DFT results

Crystal  Space group  Method  Remark  ZrTiNbN3–HfTiNbN3 mixing energy (I4mm endmembers as reference) [meV per atom]
HfZrTi2Nb2N6  Amm2  AM05  doubtful: it includes the strain energy of another functional's geometry  1.758